Calculated properties

PBEsol+DMFT predicts that CoAu2AgIn [P3m1] has a largest lasting moment of a d shell in the paramagnet of 1.433 μB, a largest instantaneous moment of a d shell of 1.771 μB and a mass enhancement of the quasiparticles of 4.711.

DFT-PBEsol predicts that a cadmium dopant on a gold site in CuAuO2 [I4_122] (substitution level 1/8) has a substitution energy of -1.76 eV.

r²SCAN+rVV10 predicts that a neutral Cr interstitial in SrCr2As2 [I4/mmm] (25-atom cell) (remark: not the ground state; doubtful) has a density of states within about 0.4 eV of the Fermi level of 0.578 states/eV per atom, a spin polarisation near the Fermi level of -1.86 %, a net spin moment of the cell of 26.57 μB and a largest spin moment on one atom of 2.916 μB.

mBEEF predicts that a silicon dopant on a phosphorus site in Sr2PAt [R-3m] (substitution level 1/7) has a net spin moment of the cell of 0.995 μB and a largest spin moment on one atom of 0.196 μB.